Simulation summary

Formula & Space group & Case & Method & Remark & IP [eV] \\
\hline
(010)-oriented MgCd$_{2}$SSe$_{2}$ surface & #44 & slab thickness = 12.6 Å & HSE12 & - & 6.8 \\
AgCu2PSe4 & I-42m & (100) surface, 11.4 Å film & N12-SX & - & 5.8 \\
(11$\bar{2}$0)-oriented Al$_{5}$P$_{2}$AsSb$_{2}$ surface & #160 & slab thickness = 4.1 Å & GAM & - & 5.4 \\
IrPTe & Pca21 & (010) surface, 18.2 Å film & SCAN+rVV10 & - & 5.2 \\
(010)-oriented ordered Sn$_{0.5}$Ge$_{0.25}$Si$_{0.25}$ surface & #40 & hydrogen-terminated film, 12.1 Å thick & PBEsol & - & 4.2 \\
TaSe$_{2}$H & #160 & two-dimensional crystal, 3-layer-thick film & HSE12s & doubtful & 6.2 \\
(010)-oriented SrH$_{2}$PbO$_{2}$Br$_{2}$ surface & #8 & slab thickness = 6.0 Å & sX-LDA & - & 6.1 \\
CaSn2Bi2 & R-3m & (0001) surface, 8.9 Å film & PBEsol & - & 3.9 \\
(010)-oriented MgMnBi$_{2}$S$_{4}$Cl$_{2}$ surface & #12 & slab thickness = 7.7 Å & r²SCAN & not the ground state & 5.6 \\
CdI$_{2}$ & #164 & two-dimensional crystal, 3-layer-thick film & r2SCAN+D3(BJ) & - & 6.6 \\
(010)-oriented ordered Mg$_{0.5}$Zn$_{0.5}$O surface & #26 & slab thickness = 16.8 Å & HSE06@PBE & - & 6.5 \\
(11$\bar{2}$0)-oriented SrPtTeO$_{6}$ surface & #149 & slab thickness = 7.9 Å & HSE06 & - & 6.8 \\